Simulation summary

At the PBEsol+U level, CrAlCl$_{6}$ [R$\bar{3}$] shows a computed VBM–CBM gap of 1.41 eV.
According to HSE06, Sn3Ge5 [Cm] (+2% biaxial strain in the (001) plane) has an energy relative to the unstrained structure of 7.700 meV atom⁻¹ and an average in-plane stress (tensile positive) of 2.208 GPa.
At the r2SCAN level, Mg$_{4}$Sc$_{4}$ZnAg [Cmmm] shows a density ρ of 3.453 g/cm^3, an average nearest-neighbor distance ⟨d$_{NN}$⟩ of 2.962 Å, an a of 4.808 Å, a lattice parameter b of 18.74 Å, a unit-cell edge length c of 4.808 Å and a mean bond length between the Ag site and its 8 nearest neighbours of 2.911 Å.
According to r2SCAN, Ni$_{8}$B$_{3}$C [P422] (remark: without LO-TO splitting) has a highest Γ-point phonon frequency of 561 cm^-1.